Simulation summary

compound & case & theory & remark & result \\
\hline
amorphous SiCN:H dielectric whose H atomic fraction is 39% (represented by Si36N22C28H54) & reaction Si-CH3 + NH3 → Si-NH2 + CH4 of one molecule with one Si-CH3 bond, molecule alongside one representative 1.87 Å linkage but not yet reacted, for attack on Si (linked to 2 N, 2 C) with C leaving (linked to 3 H, 1 Si, at 110°/111°/113° to the bond) & r2SCAN+rVV10 & the glass is a bond-switching model & r(Si_attacked–C_leaving) 1.88 Å; distance between the attacked Si and the N of the molecule 3.44 Å; r(N_mol···H_transferred) 1.02 Å; r(leaving C···transferred H) 3.80 Å \\
Si27C18O45H54 model of organosilicate glass (SiCOH) with a methyl-to-silicon ratio of 2:3 & reaction Si-CH3 + NH3 → Si-NH2 + CH4 of one molecule with one Si-CH3 bond, molecule alongside one representative 1.84 Å linkage but not yet reacted, for attack on Si (linked to 3 O, 1 C) with C leaving (linked to 3 H, 1 Si, at 109°/110°/113° to the bond) & r2SCAN+rVV10 & the glass is a bond-switching model & r(Si_attacked–C_leaving) 1.83 Å; distance between the attacked Si and the N of the molecule 3.82 Å; r(N_mol···H_transferred) 1.02 Å; r(leaving C···transferred H) 3.79 Å \\
a-SiC:H with 42 at.% H (modeled as Si40C44H60) & reaction Si-CH3 + NH3 → Si-NH2 + CH4 of one molecule with one Si-CH3 bond, at one 1.89 Å bond picked as typical, with the attacked Si bonded to 4 C, and the leaving C to 3 H and 1 Si at angles of 104°, 109° and 122° to the bond, with the molecule beside it, before it reacts & r2SCAN+rVV10 & the glass is a bond-switching model & r(Si_attacked–C_leaving) 1.89 Å; distance between the attacked Si and the N of the molecule 5.10 Å; r(N_mol···H_transferred) 1.02 Å; r(leaving C···transferred H) 3.65 Å \\
hydrogenated amorphous silicon carbonitride (SiCN:H) with 21% H (modelled as Si46N32C26H28) & reaction Si-C + NH3 → Si-NH2 + H-C of one molecule with one Si-C bond, at one 1.9 Å bond picked as typical, with the attacked Si bonded to 2 N and 2 C, and the leaving C to 2 H and 2 Si at angles of 107°, 110° and 112° to the bond, with the molecule beside it, before it reacts & r2SCAN+rVV10 & the glass is a bond-switching model; other bonds change too & r(Si_attacked–C_leaving) 1.97 Å; distance between the attacked Si and the N of the molecule 3.09 Å; r(N_mol···H_transferred) 1.01 Å; r(leaving C···transferred H) 1.72 Å \\
amorphous SiBCN containing 8 atomic percent hydrogen (modeled as Si28B24N54C8H10) & reaction Si-C + H2O → Si-OH + H-C of one molecule with one Si-C bond, at one 2.01 Å bond picked as typical, with the attacked Si bonded to 2 N and 2 C, and the leaving C to 4 Si at angles of 91°, 115° and 117° to the bond, at the transition state & r2SCAN+rVV10 & the glass is a bond-switching model & r(Si_attacked–C_leaving) 2.54 Å; distance between the attacked Si and the O of the molecule 1.73 Å; r(O_mol···H_transferred) 0.97 Å; r(leaving C···transferred H) 1.74 Å \\
Si32C16O48H32 supercell representing OSG (SiCOH) with one CH2 bridge per three oxygen bridges & reaction Si-C + HCl → Si-Cl + H-C of one molecule with one Si-C bond, final state, single site selected for low E_TS, initially d(Si–C) = 1.87 Å, attacked Si bonded to 2 O + 2 C, leaving C to 2 H + 2 Si at θ = 108°, 108°, 120° from this bond & r2SCAN+rVV10 & the glass is a bond-switching model & r(Si_attacked–C_leaving) 3.39 Å; distance between the attacked Si and the Cl of the molecule 2.10 Å; r(Cl_mol···H_transferred) 2.72 Å; r(leaving C···transferred H) 1.08 Å \\
amorphous SiOCN containing 11 atomic percent hydrogen (modeled as Si40O40N18C10H14) & reaction Si-C + HF → Si-F + H-C of one molecule with one Si-C bond, at one 1.98 Å bond picked for a low transition state, with the attacked Si bonded to 2 O, 1 N and 1 C, and the leaving C to 2 H and 2 Si at angles of 97°, 109° and 140° to the bond, with the molecule beside it, before it reacts & r2SCAN+rVV10 & the glass is a bond-switching model & r(Si_attacked–C_leaving) 1.98 Å; distance between the attacked Si and the F of the molecule 4.46 Å; r(F_mol···H_transferred) 0.96 Å; r(leaving C···transferred H) 4.89 Å \\
non-crystalline silicon oxycarbide containing 9 atom % C but no H (simulation cell Si42C10O64) & reaction Si-C + H2O → Si-OH + H-C of one molecule with one Si-C bond, at one 1.89 Å bond picked as typical, with the attacked Si bonded to 3 O and 1 C, and the leaving C to 4 Si at angles of 107°, 114° and 117° to the bond, with the molecule beside it, before it reacts & r2SCAN+rVV10 & the glass is a bond-switching model & r(Si_attacked–C_leaving) 1.90 Å; distance between the attacked Si and the O of the molecule 2.80 Å; r(O_mol···H_transferred) 0.96 Å; r(leaving C···transferred H) 3.44 Å \\